Computed values

Crystal & Symmetry & System & Functional & Remark & Result \\
\hline
gas-phase dissociative ionization e⁻ + GaMe2(OiPr) → GaMe(OiPr)⁺ + CH3 + 2 e⁻ & - & - & B2GP-PLYP-D3(BJ)//ωB97X-D3(BJ) & not checked against measurements & thermochemical threshold energy at 0 K 9.43 eV \\
OH-terminated m-HfO$_2$($\bar{1}$11) (terminal OH: 2.3 nm⁻², bridging OH: 2.3 nm⁻²) & - & C atom (in C5MoO5; bonded to O and Mo; C-O 1.15 Å, C-Mo 1.97 Å) of the adsorbed product of the step Mo(CO)6 → Mo(CO)5* + CO, coverage 0.76 per nm² & r²SCAN ΔSCF on r²SCAN+rVV10 geometries & not checked against measurements; the product may have lower forms & core-level C 1s binding-energy shift (relative to C bonded to O and Mo in gaseous hexacarbonylmolybdenum) -1.87 eV; initial-state part of the C 1s shift (relative to C bonded to O and Mo in gaseous hexacarbonylmolybdenum) -0.78 eV; final-state (screening) part of the C 1s shift (relative to C bonded to O and Mo in gaseous hexacarbonylmolybdenum) -1.09 eV \\
gaseous SnOI2 & - & name: diiodooxotin & PBE0-D3(BJ)//ωB97X-D3(BJ) & not checked against measurements; probably a little low, as the bonds to iodine come out too short & vertical electron affinity 1.79 eV; anion vertical detachment energy 3.69 eV \\
bare TiN(100) slab & - & inhibitor layer of hexanethiol (bound by HexSH → C6H13S* + ½ H2), 1.78 nm² cell & optB88-vdW//r²SCAN+rVV10 & r2SCAN+rVV10 missed its lab check on layers' densities and losses & reaction energy per added molecule (from 0 to 0.6 per nm²) -1.72 eV; reaction energy per added molecule (from 0.6 to 1.1 per nm²) -1.97 eV; reaction energy per added molecule (from 1.1 to 1.7 per nm²) -1.95 eV; reaction energy per added molecule (from 1.7 to 2.2 per nm²) -1.97 eV; reaction energy per added molecule (from 2.2 to 3.4 per nm²) -1.65 eV; reaction energy per added molecule (from 3.4 to 3.9 per nm²) -1.66 eV \\
amorphous InGaZnO$_4$ quenched at 3 K/ps & - & O atom (bonded to 1 In and 2 Ga at 1.83 to 2.21 Å), defect-free, quenched sample 7 & r²SCAN with semicore states & such values missed their lab check; a learned potential made the glass & quadrupole coupling C_Q of ¹⁷O 5.31 MHz \\
gas-phase abstraction Pt(CH3)2(cod) + H → Pt(cyclo[CH2CH2CHCHCH2CHCHCH])(CH3)2 + H2 & - & cod: 1,5-cyclooctadiene & ωB97X-D3(BJ) & - & activation entropy at 298 K and 1 bar (from separated reactants, doublet path) -90.0 J/(mol K); zero-point contribution to the activation enthalpy (from separated reactants, doublet path) -7.1 kJ/mol \\
bare cubic TaN(100), distorted & - & C atom (bonded to H and 2 C, and to Ta of the surface) of intact adsorbed acetylacetone (enol), coverage 0.65 per nm² & RPBE ΔSCF on r²SCAN+rVV10 geometries & not checked against measurements; the thin slab distorts; the surface is metastable, as it has a lower form; the slab is probably too thin, so it may be 0.4 eV off; at best metastable, as a reacted form is lower & core-level C 1s binding-energy shift (relative to C bonded to H and 2 C in gaseous Hacac, after adding the adsorbate-free surface's work function) -2.18 eV \\
the reaction AlH(Cp)* → Al(Cp)* + H* on Al/Co-terminated CoAl(110) & - & - & harmonic transition-state theory on RPBE//rev-vdW-DF2 & - & log10 of the forward rate constant in s⁻¹ (200 °C) 12.8; log10 of the forward rate constant in s⁻¹ (300 °C) 12.8; log10 of the forward rate constant in s⁻¹ (400 °C) 12.9; log10 of the backward rate constant in s⁻¹ (300 °C, per site at unit coverages) 1.0 \\
neutral Ni atom interacting with a neutral Ge atom in vacuum & - & lowest electronic state found, relative to the separate atoms & scalar-relativistic ωB97M-V & not checked against measurements & interaction energy (2 Å apart) -1.734 eV \\
SrSn4 & Cmcm & r2SCAN structure, axes a < c < b & r²SCAN + spin-orbit coupling + Boltzmann transport with a constant mean free path & not checked against measurements & transverse orbital magnetoresistance Δρ/ρ (averaged over three axes, with field times mean free path at 100 T nm) 5.9 %; transverse orbital magnetoresistance Δρ/ρ (averaged over three axes, with field times mean free path at 1000 T nm) 130 %; longitudinal orbital magnetoresistance Δρ/ρ (averaged over three axes, with field times mean free path at 100 T nm) 2.6 %; longitudinal orbital magnetoresistance Δρ/ρ (averaged over three axes, with field times mean free path at 1000 T nm) 42 % \\
2H-WS2 (P63/mmc) with As on 1% of the S sites (3.7×10²⁰ cm⁻³) & - & bulk layered crystal, periodic array of neutral dopants, at the undoped r2SCAN+rVV10 lattice, no spin-orbit coupling & TASK on r²SCAN+rVV10 geometries & the same calculation in HSE06 missed its lab check & calculated change in the band gap on doping (between the host-like band edges) -0.037 eV \\
the reaction 2 Ir(CH2CHCH2)(CO)3(g) + 9 AlH(CH3)2(g) → Ir2Al9(s) + 12 C2H2(g) + 6 CO(g) + 49/2 H2(g) & - & - & optB88-vdW//rev-vdW-DF2 & this method missed its lab check, putting depositions too far uphill & electronic reaction energy 29.57 eV; reaction free energy with each gas at 1 bar (200 °C) 8.31 eV; reaction free energy with each gas at 1 bar (300 °C) 4.74 eV; reaction free energy with each gas at 1 bar (400 °C) 1.14 eV \\
reaction SiOC(CH3)(CHC(CH3)(O))* → acac* + Si* on Ru/Si-terminated CsCl-type RuSi(110) & - & acac: acetylacetonate & harmonic transition-state theory on RPBE//rev-vdW-DF2 & - & log10 of the forward rate constant in s⁻¹ (200 °C) -1.9; log10 of the forward rate constant in s⁻¹ (300 °C) 0.5; log10 of the forward rate constant in s⁻¹ (400 °C) 2.3; log10 of the backward rate constant in s⁻¹ (300 °C, per site at unit coverages) 8.8 \\
β-Si3N4 & P63/m & Y on Si's site, charge -2, spin 1/2, about Cs symmetry & r²SCAN on HSE06 geometries & this charge is never the stable one & net spin on all the N atoms 0.32 electrons; net spin on all the Si atoms 0.45 electrons; net spin on all the Y atoms 0.23 electrons \\
(10$\bar{1}$0) 180° domain wall in wurtzite AlP & - & the zigzag inversion boundary IDB*, at -3% biaxial strain across the polar axis & r²SCAN & not checked against measurements & wall energy 243.3 mJ/m²; barrier for the whole wall to move one step 539.7 mJ/m²; change in polarization across the wall 197.1 μC/cm² \\
amorphous SiO$_2$ with 4.1 OH/nm² & - & reaction O-H* + HfCpCl3 → O-HfCl3* + CpH (HfCpCl3 = trichloro(cyclopentadienyl)hafnium) at a full inhibitor layer of acetic acid (bound by AcOH + OH* → C2H3O2* + H2O; 3.4 per nm²), 1.45 nm² cell, gas at 10 Pa & transition-state theory on rev-vdW-DF2//r²SCAN+rVV10 & not checked against measurements; one patch of a glass that a learned potential made; the slab has a lower form; with estimated vibrations & log10 of the rate constant of the reaction from the adsorbed state in s⁻¹ (250 °C) -9.8 \\